CaLaPdSi2 in C2/m | DFT-r2SCAN | L* value: 71 | a* value: 2 | b* value: 1 | C* value in CIELAB color space: 2
AuIn3Sn2S8 in R3m | DFT-r2SCAN | L* value: 59 | a* value: 4 | b* value: -3 | C* value in CIELAB color space: 6
Mg2TiPt9 in P4/mmm | DFT-r2SCAN | L* value: 86 | a* value: -1 | b* value: 3 | C* value in CIELAB color space: 3
CuMnSe2 in P-4m2 | DFT-r2SCAN | L* value: 44 | a* value: -7 | b* value: -22 | C* value in CIELAB color space: 23
Ca6Au5Sb in Immm | DFT-r2SCAN | L* value: 80 | a* value: -4 | b* value: 14 | C* value in CIELAB color space: 14
Pt2Cu2Au in Cmmm | DFT-r2SCAN | L* value: 85 | a* value: 0.00 | b* value: 5 | C* value in CIELAB color space: 5
Y3Ni4Si4 in Immm | DFT-r2SCAN | L* value: 75 | a* value: 0.00 | b* value: 15 | C* value in CIELAB color space: 15
Rh2PdSn4 in C2/m | DFT-r2SCAN | L* value: 78 | a* value: 3 | b* value: 4 | C* value in CIELAB color space: 4